Calculated properties

cubic Ni (Fm-3m), [010] step on the (100) surface, unreconstructed, one layer high, from the vicinal (301) surface with terraces 5.2 Å wide by RPBE on rescaled PBEsol geometries (remark: such dipoles came out smaller than the few measured ones) -> step-edge dipole p_step per unit cell along the step (positive if the work function drops) 0.173 D
Pt (Fm-3m), step along [010] on the (100) surface, unreconstructed, one layer high, from the vicinal (501) surface with terraces 9.8 Å wide by LDA on rescaled PBEsol geometries (remark: such dipoles came out smaller than the few measured ones) -> step-edge dipole p_step per unit cell along the step (positive if the work function drops) 0.139 D